Calculated properties

r2SCAN-D4//ωB97X-D3(BJ) gives gaseous Rh(CH3O)F5 (remark: spin-contaminated; a ground state's spin is unsure) an energy of the quartet relative to the doublet of -21.4 kJ/mol.